{"compound": "orthorhombic PbSrZr2O6", "space_group": "No. 65", "method": "MACE-MPA-0 (machine-learned potential)", "enthalpy of formation [eV per atom]": -2.99}
{"compound": "orthorhombic ordered Sc0.5Al0.5N", "space_group": "No. 33", "method": "MACE-MPA-0+D3(BJ) (machine-learned potential)", "enthalpy of formation [eV per atom]": -1.63}
{"compound": "tetragonal Cd5S2Se2Te", "space_group": "No. 119", "method": "PBE+D3(BJ)", "enthalpy of formation [eV per atom]": -0.61}
{"compound": "cubic Sr2TiSnO6", "space_group": "No. 225", "method": "PBE", "enthalpy of formation [eV per atom]": -2.63}